Simulation summary

NbSi2 (niobium disilicide) (P6222, #180), point defect Be_{Si}, rich limits set by the pure elements or spontaneous vacancies, ignoring other compounds by r2SCAN meta-GGA (remark: not checked against measurements) → solution energy (Nb-rich, Be from bulk Be) -0.04 eV, solution energy (Si-rich, Be from bulk Be) 0.77 eV
amorphous In-Ga-Zn oxide (In:Ga:Zn = 2:1:3), Zn atom (bonded to 4 O; to 3 O without the defect; 3.81 Å from the defect) at interstitial H (charge -1; as a hydroxyl; nearest metals Ga at 2.3 Å, Zn at 2.6 Å, Ga at 2.6 Å, In at 2.8 Å and In at 2.8 Å) by LAK on r2SCAN geometries (remark: such values missed their lab check; a learned potential made the glass; metals trap two of the electrons, and in HSE06 such forms are almost never as stable as charge +1; includes a lasting rearrangement of the glass) → quadrupole coupling C_Q of ⁶⁷Zn 25.9 MHz
the reaction H2O2* → OOH* + H* on Ir(111) precovered with 2.9 CH2CHCH2 per nm², 1.03 nm² cell by harmonic transition-state theory on r2SCAN+rVV10//rev-vdW-DF2 (remark: the same calculation in rev-vdW-DF2 missed its lab check on clean surfaces' barriers; an adsorbed state may be short-lived) → log10 of the backward rate constant in s⁻¹ (300 °C, per site at unit coverages) 6.3
gaseous [CuF]2, name: copper monofluoride dimer by binary-encounter-Bethe (BEB) theory on G0W0 levels//ωB97X-D3(BJ) (remark: not checked against measurements) → total electron-impact ionization cross section at 70 eV 9.75 Å², total electron-impact ionization cross section at 100 eV 10.5 Å², total electron-impact ionization cross section at 200 eV 10.2 Å², total electron-impact ionization cross section at 500 eV 7.46 Å², total electron-impact ionization cross section at 1000 eV 5.01 Å²
gaseous As(O)H2, name: dihydridooxoarsenic by binary-encounter-Bethe (BEB) theory on G0W0 levels//ωB97X-D3(BJ) (remark: not checked against measurements) → electron energy at the peak of the ionization cross section 73 eV
hydroxyl-covered wurtzite-type ZnO(0001) bearing 5.6 bridge-bonded OH groups per square nanometer, surface O atom (bonded to 2 Zn, and to Ga of the adsorbate; 0.1 Å above the adsorbate-free surface's top heavy atom) beside the adsorbed product of the step O-H* + O-GaMe2* → (O)2GaMe* + CH4 (earlier: GaMe3 binds at O-H and loses Me as CH4), coverage 0.92 per nm² by PBEsol ΔSCF on r2SCAN+rVV10 geometries (remark: its lab check passed, but had no case like this; the slab has an unscreened polarization field; the slab's own field lowers the top's lines by roughly 0.2 eV against the substrate's; the product may have lower forms) → core-level O 1s binding energy (from the vacuum level of the adsorbate-free surface, calibrated to one measured line) 532.68 eV, core-level O 1s binding-energy shift (relative to the substrate's own line) -0.84 eV
orthorhombic Hf0.5Zr0.5O2(100) on amorphous SiO2, O vacancy with added H (charge -1; 0.3 Å into the amorphous SiO2 from the interface; nearest its centre are H at 0.0 Å, Si at 1.6 Å and Hf at 2.1 Å) in a stack by PBEsol on HSE06 geometries (remark: atoms' shifts narrowly missed their lab check; one small model of the interface; the alloy is an ordered stand-in; atoms move off their sites) → initial-state O 1s binding-energy shift caused by the defect (one atom 3.7 Å from the defect's centre) -0.15 eV, initial-state Si 2p binding-energy shift caused by the defect (one atom 3.8 Å from the defect's centre) -0.20 eV, initial-state O 1s binding-energy shift caused by the defect (one atom 3.8 Å from the defect's centre) -0.09 eV, initial-state O 1s binding-energy shift caused by the defect (one atom 3.9 Å from the defect's centre) -0.22 eV
(Si, C)-codoped zb-AlN (Si on 8.33% of cation sites, C on 8.33% of anion sites), stress-free, one quasi-random Al44Si4C4N44 cell by DFT (PBEsol) (remark: not checked against measurements) → lattice constant a 4.376 Å
aqueous-phase reaction of H3PO4 with the cyclic silicon nitride cluster SiF2NH(SiH2NH)3 that breaks the Si–N bond of SiF2-NH, 3 further explicit waters, etchant at 1 mol/L, associative path by LC-ωPBE-D3(BJ)/SMD//B3LYP-D4 (remark: this method missed its lab check; ωB97M-V's Si-N barriers are far below those from measured etch rates) → Gibbs energy barrier at 25 °C (largest rise from the reactants or any minimum reached first) 45.7 kJ/mol, log10 of the Eyring rate per bond in s⁻¹ (25 °C, 1 mol/L of etchant) 4.8
alpha-Al2O3 (R-3c), Rh on Al's site, charge -2, spin 1, about C3 symmetry, nucleus: Rh with 6 O at 2.13 to 2.27 Å, part of the defect and with the most spin by r2SCAN on HSE06 geometries (remark: transition-metal guests' couplings missed their lab check; the orbital term is left out, and may be large) → isotropic ¹⁰³Rh hyperfine coupling a 82.9 MHz, axial ¹⁰³Rh hyperfine coupling b (A∥ = a + 2b) 1.29 MHz
O vacancy near the nitrided SiO2/Si(001) interface, 4.0 Å into the amorphous SiO2 from interface 1, at a site bonded to 2 Si by HISS (remark: one site in one model; shallow levels aren't counted) → stable charge across the gap of Si 0.00 e
single Co adatom on the Cu_0.75Ru_0.25 top layer of Cu(111) by DFT (PBEsol) (remark: the same calculation in r2SCAN+rVV10 missed its lab check on metal adatoms; the added element's arrangement is assumed) → adsorption energy from the free atom (negative if bound) -4.082 eV
interstitial O near the interface of HfSiO4 on Si(001), 0.5 Å into the Si from interface 2, the lower (001) face of Si against HfSiO4, bonded to 3 Si at charge +2, bonded to 2 Si at charge -2 by HISS (remark: one site in one model; not converged with the cell's size; its depth differs with its charge; the same calculation in HSE06 missed its lab check) → effective correlation energy U (charge +1) -2.82 eV
an extra Li atom in amorphous Ta40W35Si25, relaxed from the largest voids, mean over sites by r2SCAN meta-GGA (remark: a learned potential made the glass) → Bader charge of Li (at rest) 0.79 e, Bader volume of Li (at rest) 2.6 Å³, magnetic moment of Li (at rest) 0 μB, distance from Li to its nearest atom (at rest) 2.25 Å
4H-carborundum (P63mc, #186), F_{i}–Sc_{Si} center, 4H polytype, charge +1, spin 1/2, on the quasi-cubic site of Si, about Cs symmetry, nucleus: Si with 4 C at 1.87 to 1.89 Å, 1.87 Å from the atom with the most spin, mean of 2 alike by PBEsol on HSE06 geometries → net spin on the atom (in its Voronoi cell) 0.004 electrons
fluorinated monoclinic HfO2(001), with 7.6 bridging F per nm², surface Hf atom (bonded to 4 O and 2 F, and to N of the adsorbate; 0.9 Å below the adsorbate-free surface's top heavy atom; one of 2 alike) beside intact adsorbed HfCp(NMe2)3, coverage 0.95 per nm² by r2SCAN on r2SCAN+rVV10 geometries (remark: one of several forms of this termination; the surface is metastable, as it has a lower form) → Bader charge of Hf (ground state) 2.65 e, Bader charge of Hf (with the core hole, counting its charge) 2.78 e, range of the initial-state Hf 4f7/2 shifts over the like atoms (highest less lowest) 0.16 eV
reaction Ni(tmeda)Cl* → NiCl* + tmeda* on Ni(111), tmeda: tetramethylethylenediamine by rev-vdW-DF2 (remark: this method missed its lab check; only an estimate, as no saddle converged) → activation barrier from the adsorbed reactant 1.29 eV
GaAl7N8 (Cm, #8), point defect K_{i}, an ordered alloy, in the growth that favours it most, with chemical potentials relative to the elements of -0.18 eV for K by r2SCAN with HSE06 band edges (remark: a lower state may be missing; not checked against measurements) → formation energy with Fermi level at valence band top (charge +1) 5.71 eV, formation energy with Fermi level in mid gap 8.33 eV
Ca-doped InP (F-43m, 6.25% of In sites substituted, 1.2×10²¹ cm⁻³), periodic array of neutral dopants, at the undoped r2SCAN+rVV10 lattice, no spin-orbit coupling by TASK on r2SCAN geometries (remark: the same calculation in HSE06 missed its lab check) → calculated change in the band gap (undoped host with as many holes in jellium) 0.029 eV, rise of the absorption edge (undoped host with as many holes in jellium) 0.529 eV, optical effective mass (undoped host with as many holes in jellium) 0.526 m_e, unscreened plasma energy (undoped host with as many holes in jellium) 1.79 eV
product complex of the gas-phase protolysis Ti(N(CH3)2)3Cp + HCOOH → Ti(N(CH3)2)2(HCOO)Cp + HN(CH3)2, singlet by PBE0-D3(BJ)//ωB97X-D3(BJ) (remark: not checked against measurements) → enthalpy at 298 K relative to the separated reactants -102.2 kJ/mol
HN(CH3)2 on the Al-terminated (100) surface of NiAl by RPBE//rev-vdW-DF2 (remark: the same calculation in rev-vdW-DF2 missed its lab check on binding energies) → harmonic free energy of adsorption at 10 Pa (200 °C) 0.59 eV, harmonic free energy of adsorption at 10 Pa (300 °C) 0.85 eV, harmonic free energy of adsorption at 10 Pa (400 °C) 1.10 eV
bixbyite yttrium(III) oxide, Si_{Y}–Hf_{Y} center, charge 0, C1 symmetry by PBEsol at r2SCAN's lattice → mean distance from Si to 3 O neighbours (for the defect's Si) 1.718 Å
Lu-doped polar orthorhombic ZrO2 (Pca2₁) with Lu on 6.25% of cation sites and charge-compensating vacancies on 1.56% of O sites, (001) film at 0% biaxial strain, one quasi-random Zr30Lu2O63 cell, lowest unconstrained path found for polarization reversal in 32 formula units by HSE06 on r2SCAN+rVV10 geometries → calculated band gap (at the transition state) 5.35 eV
a single H adatom on Pd(111) by r2SCAN+rVV10 (remark: this method missed its lab check on barriers; the slab's magnetism may be an artefact) → hopping diffusion barrier in the easiest direction 0.156 eV
atomic O on O-precovered Mo(321) (7.8 O/nm²), 1.67 nm² cell by rev-vdW-DF2 (remark: this method missed its lab check on clean surfaces; the layer rearranges into a higher form than its reference, and a lower one may exist; the clean surface's cell may differ in width) → change in adsorption energy from the clean surface (positive if weaker) 0.35 eV
CHNH* → CNH* + H*, Al/Cu-terminated η2-CuAl(001), axes b < c < a by RPBE//rev-vdW-DF2 (remark: not checked against measurements) → reaction energy (each species adsorbed separately) 1.35 eV
the gas-phase oxidative addition RhCl3 + H2O → RhH(OH)Cl3 by PBE0-D3(BJ)//ωB97X-D3(BJ) (remark: the same calculation in ωB97M-V missed its lab check on transition metals' reaction enthalpies; a ground state's spin is unsure; a species has a lower, rearranged form) → reaction enthalpy at 298 K 83.3 kJ/mol
Ge(100)-(2×1) with the dangling bond of every dimer atom saturated by one H, adsorbed product of the step Ge-H* + AlMe3 → Ge-AlMe2* + CH4, coverage 0.78 per nm² by r2SCAN on r2SCAN+rVV10 geometries (remark: the product may have lower forms) → shift of the vacuum level by the adsorbate (relative to the adsorbate-free surface) -0.28 eV
C (carbon) (Fd-3m, #227), C_{i}–Al_{C} center, charge 0, spin 1/2, about C1 symmetry, nucleus: C with 4 C at 1.33 to 1.48 Å, part of the defect, 1.33 Å from the atom with the most spin by r2SCAN on HSE06 geometries (remark: in a test radical the isotropic part was over 25% off the all-electron value) → isotropic ¹³C hyperfine coupling a -21.2 MHz, axial ¹³C hyperfine coupling b (A∥ = a + 2b) -3.00 MHz
diamond cubic elemental silicon, C_{Si}–Bi_{Si} center, charge 0, spin 1/2, about C3v symmetry, nucleus: Bi with 1 C at 2.60 Å and 3 Si at 2.65 Å, part of the defect, 2.6 Å from the atom with the most spin by HSE06 hybrid DFT (remark: the isotropic part lacks core polarization) → principal ²⁰⁹Bi hyperfine value (smallest in size) 7212 MHz, principal ²⁰⁹Bi hyperfine value (middle in size) 7212 MHz, principal ²⁰⁹Bi hyperfine value (largest in size) 7292 MHz
zinc blende ZnS (F-43m, #216), point defect Ni_{Zn}, net spin 2 μB at charge 0 and 1 μB at charge -1 by HSE06 hybrid DFT (remark: such energies were too low in their lab check) → vertical emission energy if radiative (electron capture at charge 0) 0.81 eV, vertical photoionization energy (electron release from charge -1) 1.32 eV, vertical emission energy if radiative (hole capture at charge -1) 2.06 eV, vertical photoionization energy (hole release from charge 0) 2.57 eV
TiC (Fm-3m), Cd migration by the vacancy mechanism, on Ti's site, paired with a vacancy of Ti by r2SCAN meta-GGA → Bader charge of Cd (in the lowest state) 0.49 e, magnetic moment of Cd (in the lowest state) 0 μB, relaxation volume (in the lowest state) 3.8 Å³, shortest Cd-C distance (in the lowest state) 2.23 Å